According to r²SCAN ΔSCF on r²SCAN+rVV10 geometries, a C atom (bonded to H, O and 2 C) of intact adsorbed iPrOH on hydroxylated hexagonal La2O3(0001), with 10.0 OH per nm² (coverage 0.83 per nm²) (remark: not checked against measurements; one of several forms of this termination; the surface is metastable, as it has a lower form) has an initial-state part of the C 1s shift (relative to C bonded to H, O and 2 C in gaseous iPrOH) of -0.17 eV.